- ordered TiRhAs₀.₇₅P₀.₂₅ (P4̄3m): DFT-PBEsol S-wave velocity of the polycrystalline material 2.889 km/s, Debye temperature derived from elastic moduli 381.8 K, harmonic average of the effective mass of holes over crystal directions 0.593 m₀